First-principles data

Aluminum on the silicon site (Al_Si) (site 4 of 4) in HfSi2C3 [P3m1, No. 156] (25% Al doping) was studied in PBEsol (remark: doubtful), where its net spin magnetization integrated over the cell equals 0.093 Bohr magnetons and its highest spin moment of any atom equals 0.047 Bohr magnetons.